Simulation summary

Task: estimate the rev-vdW-DF2 result for an ordered monolayer of the amine C10H6F17N (R-NH2 → RNH2*, R = 1H,1H,2H,2H-perfluorodecyl) on Rh(111) (clean surface) (Γ = 2.3 molecules nm⁻², 1/cell) (remark: this kind of calculation missed its lab check; such changes were mostly too negative).
Answer: ΔWF upon coating -1.22 eV

Q: What does optB88-vdW on rev-vdW-DF2 geometries give for an ordered monolayer of the carboxylic acid C12H24O3 (R-COOH → RCOO* + H*, R = 11-hydroxyundecyl, H* on a surface anion) on bare wurtzite ZnO(10-10) (3.98 molecules per nm², 2 per cell) (remark: this kind of calculation missed its lab check; such changes were mostly too negative)?
A: The work function shift ΔΦ on coating (vacuum-level step, excluding band bending) is -1.25 eV.

Task: estimate the r²SCAN+rVV10 on rev-vdW-DF2 geometries result for an ordered monolayer of the phosphonic acid C11H25O4P (R-PO(OH)2 → RPO3H* + ½ H2, R = 11-hydroxyundecyl) on Pt(111) (clean surface) (Γ = 3.75 molecules nm⁻², 1/cell) (remark: this kind of calculation missed its lab check; such changes were mostly too negative).
Answer: ΔWF upon coating -1.30 eV

Task: estimate the rev-vdW-DF2 result for an ordered monolayer of the carboxylic acid C9H18O2 (R-COOH → RCOO* + H*, R = octyl, H* on a surface anion) on pristine α-Al2O3(1-102) (Γ = 4.11 molecules nm⁻², 1/cell) (remark: this kind of calculation missed its lab check; such changes were mostly too negative).
Answer: work function shift ΔΦ on coating (vacuum-level step, excluding band bending) -1.45 eV

Q: What does optB88-vdW on rev-vdW-DF2 geometries give for an ordered monolayer of the phosphonic acid C11H26NO3P (R-PO(OH)2 → RPO3H* + H*, R = 11-aminoundecyl, H* on a surface anion) on unpassivated (110) face of rutile-structured TiO2 (Γ = 3.49 molecules nm⁻², 2/cell) (remark: this kind of calculation missed its lab check; sensitive to the slab's thickness; such changes were mostly too negative; protons moved, so the layer isn't quite the equation's product)?
A: The work function shift ΔΦ on coating (vacuum-level step, excluding band bending) is -2.30 eV.

Task: estimate the r²SCAN+rVV10 on rev-vdW-DF2 geometries result for an ordered monolayer of the carboxylic acid C7H5F9O2 (R-COOH → RCOO* + ½ H2, R = 1H,1H,2H,2H-perfluorohexyl) on bare NiAl(110) (2.47 molecules per nm², 2 per cell) (remark: this kind of calculation missed its lab check; such changes were mostly too negative).
Answer: ΔWF upon coating -1.05 eV

Task: estimate the rev-vdW-DF2 result for an ordered monolayer of the carboxylic acid C5H10O2 (R-COOH → RCOO* + ½ H2, R = butyl) on Nb(110) (clean surface) (Γ = 5.21 molecules nm⁻², 2/cell) (remark: this kind of calculation missed its lab check; such changes were mostly too negative; a carboxylate has bent over, and binds through its carbon too).
Answer: ΔWF upon coating -1.18 eV

Q: What does optB88-vdW on rev-vdW-DF2 geometries give for an ordered monolayer of the silanetriol C2H8O3Si (O-H* + R-Si(OH)3 → O-Si(OH)2R* + H2O, R = ethyl) on OH-saturated 4H-SiC(0001), each outermost Si carrying one OH (Γ = 4.07 molecules nm⁻², 1/cell) (remark: this kind of calculation missed its lab check; on the hexagonally stacked one of this polytype's two terraces; such changes were mostly too negative; the silanes aren't cross-linked; the uncoated slab has two close forms, which differ in work function)?
A: The work function shift ΔΦ on coating (vacuum-level step, excluding band bending) is -0.09 eV.

Task: estimate the rev-vdW-DF2 result for an ordered monolayer of the carboxylic acid C13H26O2 (R-COOH → RCOO* + H*, R = dodecyl, H* on a surface anion) on bare tetragonal SrTiO3(001), TiO2-ended (Γ = 4.95 molecules nm⁻², 3/cell) (remark: this kind of calculation missed its lab check; such changes were mostly too negative).
Answer: work function shift ΔΦ on coating (vacuum-level step, excluding band bending) -0.85 eV

Task: estimate the BEEF-vdW on rev-vdW-DF2 geometries result for an ordered monolayer of the thiol C6H5F9S (R-SH → RS* + ½ H2, R = 1H,1H,2H,2H-perfluorohexyl) on Cu(100) (clean surface) (Γ = 2.63 molecules nm⁻², 1/cell) (remark: this kind of calculation missed its lab check; without the metal adatoms that real thiolates bind; such changes were mostly too negative).
Answer: ΔWF upon coating -0.58 eV

Q: What does optB88-vdW on rev-vdW-DF2 geometries give for an ordered monolayer of the phosphonic acid C8H19O3P (R-PO(OH)2 → RPO3H* + ½ H2, R = octyl) on bare WC(0001), ending in W (Γ = 3.42 molecules nm⁻², 1/cell) (remark: this kind of calculation missed its lab check; such changes were mostly too negative; noisy by about 0.05 eV)?
A: The ΔWF upon coating is -2.51 eV.

Task: estimate the optB88-vdW on rev-vdW-DF2 geometries result for an ordered monolayer of the phosphonic acid C12H24F3O3P (R-PO(OH)2 → RPO3H* + ½ H2, R = 12,12,12-trifluorododecyl) on Ni(111) (clean surface) (Γ = 3.21 molecules nm⁻², 1/cell) (remark: this kind of calculation missed its lab check; such changes were mostly too negative; noisy by about 0.05 eV).
Answer: ΔWF upon coating -0.73 eV

Q: What does r²SCAN+rVV10 on rev-vdW-DF2 geometries give for an ordered monolayer of the thiol C6HF5S (R-SH → RS* + ½ H2, R = pentafluorophenyl) on Mo(110) (clean surface) (Γ = 4.09 molecules nm⁻², 2/cell) (remark: this kind of calculation missed its lab check; such changes were mostly too negative)?
A: The ΔWF upon coating is 0.10 eV.

Q: What does rev-vdW-DF2 give for an ordered monolayer of the silanetriol C4H12O3Si (O-H* + R-Si(OH)3 → O-Si(OH)2R* + H2O, R = butyl) on hydroxylated m-HfO2 (001) facet with 7.6 bridging OH groups per nm² (Γ = 3.79 molecules nm⁻², 1/cell) (remark: this kind of calculation missed its lab check; such changes were mostly too negative; the silanes aren't cross-linked)?
A: The work function shift ΔΦ on coating (vacuum-level step, excluding band bending) is -0.62 eV.

Task: estimate the r²SCAN+rVV10 on rev-vdW-DF2 geometries result for an ordered monolayer of the carboxylic acid C9H18O2 (R-COOH → RCOO* + H*, R = octyl, H* on a surface anion) on unpassivated (110) face of rutile-structured GeO2 (Γ = 3.74 molecules nm⁻², 2/cell) (remark: this kind of calculation missed its lab check; sensitive to the slab's thickness; such changes were mostly too negative).
Answer: work function shift ΔΦ on coating (vacuum-level step, excluding band bending) -2.57 eV

Q: What does rev-vdW-DF2 give for an ordered monolayer of the phosphonic acid C12H11O3P (R-PO(OH)2 → RPO3H* + ½ H2, R = biphenyl-4-yl) on Ta(110) (clean surface) (Γ = 4.35 molecules nm⁻², 2/cell) (remark: this kind of calculation missed its lab check; such changes were mostly too negative)?
A: The ΔWF upon coating is -2.51 eV.